| Compound | Symmetry | Method | Atomic volume [Å^3/atom] |
|---|---|---|---|
| BaLuScO4 | Cmcm | r²SCAN | 14 |
| monoclinic lithium chromium oxide (LiCr3O8) | C2/m, No. 12 | r²SCAN | 12 |
| tetragonal cesium thallium iron fluoride (Cs3Tl4Fe2F11) | I4/mmm, No. 139 | r2SCAN+U | 20 |
| trigonal cesium tungsten oxide (Cs2WO4) | P-3m1, No. 164 | r²SCAN | 24 |